Calculated properties

Crystal  Symmetry  Case  Functional  Remark  Binding energy Eb (Zr_Hf⁰ + F_i⁺ ⇌ (Zr_Hf-F_i)⁺, isolated defects minus complex) [eV]
monoclinic HfO2  P21/c  Zr on Hf's site next to interstitial F  r2SCAN  Zr_Hf–F_i(+1) can rearrange into a lower defect; Zr_Hf–F_i can rearrange into a lower defect; F_i(+1) can rearrange into a lower defect; F_i can rearrange into a lower defect  0.04